First-principles data

Crystal & Symmetry & Theory & Theoretical onset above band gap [eV] & Onset of direct absorption at 10 per μm [eV] & Direct absorption at 589 nm [per μm] & Efficiency of an ideal solar cell 0.5 μm thick by direct absorption [%] \\
\hline
CaAg$_2$SnSe$_4$ & I222, No. 23 & r²SCAN+rVV10 shifted to the HSE06 gap & 1.16 & 2.60 & 2.1 & 8.6 \\